Calculated properties

compound & space group & case & method & remark & result \\
\hline
a-Si₃N₄ with an areal density of 4.3 per nm² for NH₂ and 4.3 per nm² for NH & - & tetrakis(dimethylamido)hafnium adsorbed on a full inhibitor layer of butanal (bound by butanal → C4H8O*; 0.9 per nm²), 1.16 nm² surface unit cell, gas-phase pressure of 10 Pa & transition-state theory on HSE06-D3(BJ)//r2SCAN+rVV10 & not checked against measurements; one patch of a glass that a learned potential made; the slab has a lower form; with estimated vibrations & common logarithm of the fraction of sites occupied by the intact molecule at equilibrium at 250 °C, disregarding reactions -9.2 \\
In-Ga-Zn oxide (amorphous, 1:3:6 metal atomic ratio) & - & Zn atom (bonded to 4 O; 3.79 Å from the defect) at an O vacancy (charge 0; the missing O was bonded to 1 Ga and 2 Zn; nearest metals Ga at 1.5 Å, Zn at 1.6 Å, Zn at 2.6 Å, Ga at 2.9 Å and Zn at 3.7 Å) & DFT (r2SCAN) & not checked against measurements; a learned potential made the glass; includes a lasting rearrangement of the glass; with the core hole its sign may differ & Zn 1s binding energy shift without final-state effects, relative to the Zn average in the defect-free film 0.40 eV; ΔEB(Zn 1s, initial state) with respect to the same site in the defect-free cell -0.18 eV \\
complex of one oxygen vacancy and 2 fluorine atoms near the a-SiO₂/a-InGaZnO₄ interface & - & 0.7 Å into the a-InGaZnO₄ from interface 2 & hybrid DFT (HSE06) & one site in one model; not checked against measurements & energy required to remove 2 F as free atoms, with the charge staying at 0 10.37 eV \\
the aqueous equilibrium [Fe(C2H9N2)(OH)(H2O)4]³⁺ + C2H8N2 ⇌ [Fe(C2H8N2)2(H2O)2]³⁺ + 3 H2O & - & ligand, in any protonation state: ethylenediamine & PBE0-D3(BJ)/SMD//B3LYP-D4 with no outer waters & the same calculation in ωB97M-V/SMD missed its lab check; the method's mean absolute error on like measurements is 8.8 log units & log K for binding at 25 °C 6.5 \\
amorphous Al2O3 with 7.2 OH per nm² & - & reaction [C2H5O]* + Ru(tmm)(CO)3 → [C2H5O]Ru(tmm)(CO)2* + CO (Ru(tmm)(CO)3 = tricarbonyl(trimethylenemethane)ruthenium) at a full inhibitor layer of ethanol (bound by EtOH + OH* → C2H5O* + H2O; 5.4 per nm²), less one molecule per cell,, 1.11 nm² cell & r2SCAN+rVV10 & not checked against measurements; one patch of a glass that a learned potential made; the separated products may be too high; the slab has a lower form & ΔE, separated reactants → separated products 1.22 eV \\
platinum & Fm3̄m & Pt-site S at the (111) ISF & DFT (r2SCAN) & - & Q_Bader(S), site nearest the fault plane -0.07 e; shortest interatomic distance from S at the site adjacent to the fault plane (closest site) 2.233 Å; sulfur Bader net charge away from the fault (bulk-like site) -0.04 e; S nearest-neighbour distance far from the fault plane 2.337 Å; V_rel (far from the fault) 2.7 Å3 \\
combined attack by HF(aq) and H₃O⁺(aq) on the SiON model cluster Si(NHSiH₃)(OSiH₃)(OH)-NHSiH₃ with rupture of the Si–N bond & - & 1 M pre-complexed etchant, +3 explicit H2O, associative route, alternative to the lowest route found & LC-ωPBE-D3(BJ)/SMD//B3LYP-D4 & this method missed its lab check; rough, as a constrained structure stands in for a saddle; ωB97M-V's Si-N barriers are far below those from measured etch rates & largest free energy barrier at 25 °C measured from the reactants or any preceding minimum 34.7 kJ/mol \\
activated complex in the gas-phase reaction between HfCl₄ and Si(OSiH₃)₃ yielding HfCl₃ and SiCl(OSiH₃)₃ & - & doublet path; second reactant: a molecular model of an E′ centre, which is a threefold Si with an unpaired electron; surface modeled: silica & ωB97X-D3(BJ) & another of the model's groups binds in the highest saddle, which may lie too low & unsigned imaginary frequency νi 73 cm^-1; bond length d_Hf–O of the additional bond between the two reacting species 2.35 Å; bond order (Mayer) of the additional Hf···O bonding interaction between the reactants 0.26; bond length d_Hf–Si of the additional bond between the two reacting species 2.73 Å; bond order (Mayer) of the additional Hf···Si bonding interaction between the reactants 0.49; Hirshfeld fragment charge (first reactant) -0.12 e \\
α-AlF₃(011̄2), 5c site & - & reaction Al* + CH3CN(g) → Al(CH3CN)* at a top Al atom (originally bonded to 5 F), surface unit cell of 1.92 nm² & RPBE//r2SCAN+rVV10 & not checked against measurements & ligand uptake energy (negative = exothermic) -1.14 eV \\
Si₄₂C₁₀O₆₄ model of amorphous silicon oxycarbide containing 9 at.% carbon and no hydrogen & - & one CH4 molecule, at one supercell's bottleneck, ringed by 8 Si, 2 C and 6 O atoms and centred 1.42 Å from the nearest atom of the empty host, with a closest H–O contact of 2.03 Å & PBE0-D3(BJ) on r2SCAN+rVV10 geometries & not checked against measurements; the glass is a bond-switching model & permeation activation energy EP (maximum along the most favorable pathway through the glass, measured from the free gas) 4.32 eV; overall diffusion barrier along the optimal minimum-energy path (MEP) through the glass, referenced to the lowest-energy site 4.70 eV \\
reaction Ru(PF3)5(g) + 15 chd(g) → Ru(s) + 15 C6H6(g) + 5 PH3(g) + 15 HF(g) & - & chd: 1,3-cyclohexadiene & rev-vdW-DF2 & this method missed its lab check, putting depositions too far uphill & reaction energy without zero-point or thermal corrections 6.47 eV; reaction free energy at 200 °C with each gas at 1 bar -8.00 eV; reaction free energy at 300 °C with each gas at 1 bar -10.60 eV; reaction free energy at 400 °C with each gas at 1 bar -13.22 eV \\
CaCu₅ & P6/mmm & - & RPBE + Boltzmann transport & the same calculation in r2SCAN missed its lab check & phonon-limited electrical resistivity along a at 373 K 9.97 μΩ-cm; ρph along the c axis at 373 K 4.79 μΩ-cm; average electrical resistivity over crystal directions at 373 K, phonon scattering only 7.33 μΩ-cm \\
isolated neutral Be–Ge diatomic system & - & lowest-energy state found, with respect to the isolated atoms & scalar-relativistic LDA & not checked against measurements & interatomic potential at 0.35 Å 733.5 eV; interatomic potential at 0.4 Å 533.5 eV; interatomic potential at 0.45 Å 395.0 eV; interatomic potential at 0.5 Å 294.0 eV; interatomic potential at 0.6 Å 165.5 eV; interatomic potential at 0.7 Å 97.16 eV \\
TiO₂(110) (rutile, fluorinated, terminal F: 5.2 nm⁻², bridging F: 5.2 nm⁻²) & - & etch step *TiF2 + HCl(g) → *TiF2-Cl + H (on 1 O) (HCl splitting its H-Cl bond), site with one Ti having initial d(Ti–O) = 1.86, 1.90, 1.90, 2.02 Å and d(Ti–F) = 1.97, 1.97 Å, cell area 1.15 nm² & ωB97M-V//r2SCAN+rVV10 & not checked against measurements; a surface atom is also pulled from its site; sensitive to the slab's thickness; the surface is metastable, as it has a lower form & reaction energy from the separated reactants to the product 0.85 eV \\
2H-WS2 & P63/mmc & Ni on W's site & r2SCAN+rVV10 with HSE06 band edges & this method missed its lab check & highest stable charge state 0.00 e \\
wurtzite GaN & P63mc & vacancy of Ga next to a vacancy of N, charge +1, spin 1/2, about C1 symmetry, nucleus: N with 3 Ga at 1.92 to 1.93 Å, with the most spin & PBEsol on HSE06 geometries & - & ¹⁴N Fermi contact hyperfine constant 23.7 MHz; axial part b of the ¹⁴N hyperfine interaction (A∥ = a_iso + 2b) 27.8 MHz; quadrupolar coupling constant CQ for nitrogen-14 2.22 MHz; ∫(ρ↑ − ρ↓) dV over the atom's Voronoi cell 0.614 electrons \\
wurtzite-structure AlN containing 12.5 at.% calcium and 12.5 at.% zirconium relative to total cations & - & cell and ions relaxed to zero stress, one Al₃₆Ca₆Zr₆N₄₈ SQS cell, single ferroelectric domain & DFT (LDA) & the same calculation in r2SCAN+rVV10 missed its lab check & d33 17.3 pm/V; d31 -6.6 pm/V; d15 -3.7 pm/V; thin-film piezoelectric coefficient d33,f along c, substrate-clamped 10.08 pm/V \\
previously adsorbate-free (110) face of rutile-structure SnO₂ loaded with 1.6 HCl per square nanometer & - & reaction HCl(g) → HCl(surface, split or whole), surface unit cell of 1.29 nm² & RPBE//r2SCAN+rVV10 & not checked against measurements; sensitive to the slab's thickness & cumulative average reaction energy up to this coverage, starting from zero -1.56 eV; avg. reaction energy, initial coverage 0.8 nm⁻², final coverage as stated -1.59 eV \\
gas-phase dissociative electron attachment e⁻ + InCl2(NMe3) → InCl(NMe3)⁻ + Cl & - & - & r2SCAN-D4//ωB97X-D3(BJ) & not checked against measurements & thermochemical threshold at 0 K 2.31 eV \\
CuAu-I ordered InGaAs₂ & - & manganese substitutional on gallium (MnGa), ordered alloy, ground-state structure in each charge state & hybrid DFT (HSE06) & not checked against measurements & minimum principal component of the elastic dipole tensor, charge state -1, Fermi level at the valence band maximum (positive for expansion) 1.5 eV; intermediate principal value of the elastic dipole tensor (positive = expansive) for charge state -1, Fermi level at the VBM 1.5 eV; maximum principal elastic dipole, charge -1, EF − E_VBM = 0 (positive for expansion) 2.9 eV \\
reaction Co(CH3NC(CH3)NCH2)* → Co* + CH3NC(CH3)NCH2* on Co/Si-terminated CoSi(100) precovered with 6.8 SiCl per nm² & - & 1.17 nm² surface supercell & harmonic transition-state theory on rev-vdW-DF2 & this method missed its lab check on clean surfaces' barriers; the layer has a lower arrangement that the search missed; the saddle has no imaginary mode on a rigid slab; the layer rearranges into a lower form than its reference & log10 k_fwd (s⁻¹) at 200 °C 10.5; log10 k_fwd (s⁻¹) at 300 °C 10.8; log10 k_fwd (s⁻¹) at 400 °C 11.1 \\
Ta in place of one Rh atom 4.5 Å below the stepped Rh(211) surface & - & - & r2SCAN+rVV10 on rescaled rev-vdW-DF2 geometries & the same calculation in rev-vdW-DF2 missed its lab check on pure metals; the slab may have a lower magnetic state & E_f(Ta_Rh) with respect to solid Ta and Rh -1.95 eV \\
V_OH defect (one H inside an O vacancy) in a-In-Sn-Zn-O with In:Sn:Zn = 3:1:2 & - & averaged over sites & r2SCAN + transition-state theory & a learned potential made the glass; not checked against measurements; in r2SCAN it would probably ionise first at some sites & common logarithm of the jump frequency in s⁻¹, lowest-barrier step from H on a metal to a hydroxyl group, charge +1, 100 °C -0.3; common logarithm of the jump frequency in s⁻¹, lowest-barrier step from H on a metal to a hydroxyl group, charge +1, 250 °C 3.5; common logarithm of the jump frequency in s⁻¹, lowest-barrier step from H on a metal to a hydroxyl group, charge +1, 400 °C 5.7 \\
a-SiBCN containing 8 at.% H (Si₂₈B₂₄N₅₄C₈H₁₀ cell) & - & reaction Si-C + H2O → Si-OH + H-C of one molecule with one Si-C bond, for a single bond of 1.9 Å chosen as representative, the attacked Si having 2 N and 2 C nearest neighbours and the leaving C having 2 B and 2 Si at 95°, 115° and 130° to the bond, molecule adjacent prior to reaction & r2SCAN+rVV10 & the glass is a bond-switching model & separation between the Si under attack and the departing C 1.89 Å; interatomic distance from the attacked Si center to the O of the reacting molecule 3.82 Å; separation between the incoming molecule's O and the transferred H 0.98 Å; distance between the leaving-group carbon and the transferring hydrogen 4.36 Å \\
reaction Ti(HI)N* → TiN* + HI* on N/Ti-terminated TiN(100) & - & - & RPBE//rev-vdW-DF2 & the top lies below the separated reactants or products & forward activation barrier from the adsorbed reactant 0.41 eV \\
V_O–N complex near the a-Al₂O₃/a-InGaZn₄O₇ interface & - & 0.2 Å into the a-InGaZn₄O₇ from interface 2 & DFT (r2SCAN) & one site in one model; shallow levels aren't counted; includes a wider rearrangement of the stack & thermodynamically stable charge state with EF at the valence band maximum of amorphous InGaZn₄O₇ 3 e; most stable charge state when EF lies at the CBM of a-InGaZn₄O₇ -1 e \\
In-Ga-Zn oxide (amorphous, 2:1:1 metal atomic ratio) & - & Zn atom (bonded to 4 O; 3.70 Å from the defect) at interstitial H (charge -1; as H on metal; nearest metals Ga at 1.6 Å, In at 2.1 Å, Ga at 2.9 Å, Ga at 3.3 Å and Ga at 3.7 Å) & LAK on r2SCAN geometries & such values missed their lab check; a learned potential made the glass; usually not the lowest form at this charge; includes a lasting rearrangement of the glass & ⁶⁷Zn NQCC (C_Q) -21.0 MHz \\
Nb(110) slab with a single Mg-for-Nb substitution at 2.2 Å depth & - & - & rev-vdW-DF2 & - & perpendicular height of magnesium measured from the outermost atoms of the clean surface -2.25 Å; off-site displacement of Mg 0.01 Å; closest magnesium–niobium contact distance 2.87 Å; Bader charge on Mg 1.43 e; maximum host-atom displacement Δr_max 0.10 Å \\
amorphous InGaO_x (In/Ga = 2/1) & - & O atom (bonded to 4 In at 2.07 to 2.46 Å), no defects, quench #1 & r2SCAN with semicore states & such values missed their lab check; a learned potential made the glass; the sign means little, as η is near 1 & ¹⁷O C_Q -2.72 MHz \\
gas-phase reaction NbCp(CO)4 → NbCp(CO)3 + CO & - & - & rev-vdW-DF2//PBE0-D3(BJ) & not checked against measurements; a ground state's spin is unsure & molar reaction enthalpy at 298 K 219.3 kJ/mol \\
H-covered Si(001)-2×1, with one Ge atom just under the site & - & reaction H* + H* → H2(g) (recombinative desorption) at neighbouring atoms of two dimers in one row (Si-H and Si-H), 2.36 nm² cell & transition-state theory on RPBE//r2SCAN+rVV10 & r2SCAN+rVV10 missed its lab check on barriers & log10 of the rate constant in s⁻¹ at 400 °C -1.5; log10 of the rate constant in s⁻¹ at 600 °C 2.2; log10 of the rate constant in s⁻¹ at 800 °C 4.4; log10 of the rate constant in s⁻¹ at 1000 °C 6.0 \\
L21 Ni₂NbAl & - & structure optimized with r2SCAN & DFT (r2SCAN) & the lattice has imaginary phonons at 295 K in one or more functionals & vF (Fermi-surface average) 3.88 ×10⁵ m/s \\